Calculated properties

formula; case; functional; effective coordination number of Mg; mean bond length of Mg [Å]; effective coordination number of Hf; mean bond length of Hf [Å]; effective coordination number of Zr; mean bond length of Zr [Å]
Pca2₁ Hf0.5Zr0.5O2 with 3.12% Mg on cation sites, compensated by vacancies on 1.56% of O sites; (001) layer biaxially strained by +3%, one Zr16Hf15MgO63 quasirandom cell, no configurational averaging; r2SCAN+rVV10; 5.0; 2.082; 6.4; 2.138; 6.4; 2.154